## Ca3BN3 (P4/mmm, #123)
r2SCAN results
magnetic moment: 0.0 Bohr magnetons per atom

## MgNb3S6 (R-3)
r2SCAN results
magnetic moment: 0.0 Bohr magnetons per atom

## Cs2LiYSb2 (P-4m2, #115)
r2SCAN results
magnetic moment: 0.0 Bohr magnetons per atom

## BaPdSn3 (I4mm)
r2SCAN results
magnetic moment: 0.0 Bohr magnetons per atom

## LiAlW2N4 (P-3m1, #164)
PBE results
magnetic moment: 0.0 Bohr magnetons per atom

## CaBeZnAs2 (P3m1, #156)
r²SCAN+rVV10 results
magnetic moment: 0.0 Bohr magnetons per atom

## MnNiRh3Ga3 (R-3m, #166)
PBE results
magnetic moment: 0.0 Bohr magnetons per atom

## KFeP (P4/nmm, #129)
r2SCAN results
magnetic moment: 0.0 Bohr magnetons per atom

## Li3Mn2ReO6 (C2/m, #12)
r²SCAN+U results
magnetic moment: 0.0 Bohr magnetons per atom

## W4ZnB4 (Immm, #71)
PBE results
magnetic moment: 0.0 Bohr magnetons per atom

## CoMnSe2 (Pmc21)
r²SCAN+rVV10 results
magnetic moment: 0.5 Bohr magnetons per atom

## CsTlCd2Br6 (Fm-3m)
HSEsol results
magnetic moment: 0.0 Bohr magnetons per atom

## SiO2 (F-43m)
PBE results
magnetic moment: 0.0 Bohr magnetons per atom

## SrCa2CdPb2 (P-3m1, #164)
r2SCAN results
magnetic moment: 0.0 Bohr magnetons per atom

## K4CdAs2 (R-3m, #166)
r²SCAN+rVV10 results
magnetic moment: 0.0 Bohr magnetons per atom

## YZnAl (Cmcm)
r2SCAN results
magnetic moment: 0.0 Bohr magnetons per atom